First-principles data

tetragonal Ga$_{2}$S$_{2}$Se (I4$_{1}$md) by r²SCAN → bulk modulus K 32 GPa
orthorhombic SnGe$_{3}$Si$_{6}$ (Imm2) by PBEsol → bulk modulus K 79 GPa
triclinic Ag$_{2}$ScGaSSe$_{3}$ (P1) by PBEsol → bulk modulus K 56 GPa
tetragonal Sc$_{3}$TiZn$_{4}$ intermetallic (P4/mmm) by MACE-MPA-0 (machine-learned potential) → bulk modulus K 69 GPa
orthorhombic PtPd$_{2}$Cu intermetallic (Cmmm) by PET-OMat-S (machine-learned potential) → bulk modulus K 184 GPa
orthorhombic CoCuAg$_{8}$ intermetallic (Cmmm) by PET-OMat-S (machine-learned potential) (remark: not the ground state) → bulk modulus K 93 GPa
rhombohedral SrPdF$_{6}$ (strontium palladium fluoride) (R-3m) by PBEsol → bulk modulus K 59 GPa
orthorhombic BaSrCd$_{4}$In$_{2}$Ga$_{2}$ (Amm2) by PBEsol → bulk modulus K 48 GPa
hexagonal LiTiNO (P-6m2) by PBEsol → bulk modulus K 185 GPa
rhombohedral MgHg$_{4}$Te$_{5}$ (magnesium mercury telluride) (R3m) by PBEsol → bulk modulus K 41 GPa
orthorhombic Cs$_{2}$TlCl$_{3}$ (cesium thallium chloride) (Immm) by PBEsol → bulk modulus K 17 GPa
orthorhombic Sc$_{3}$NiCu$_{2}$ intermetallic (Cmmm) by PBEsol → bulk modulus K 105 GPa
cubic Li$_{6}$PO$_{5}$I (F-43m) by SOGGA → bulk modulus K 62 GPa
monoclinic Sc$_{2}$SnS$_{4}$ (scandium tin sulfide) (C2/m) by PET-OMat-S (machine-learned potential) → bulk modulus K 53 GPa
MgCd2ZnS4 (P-42m) by LDA → bulk modulus K 70 GPa
monoclinic Zn$_{4}$CdS$_{2}$Te$_{3}$ (Cm) by PET-MAD-S 1.6 (machine-learned potential) → bulk modulus K 53 GPa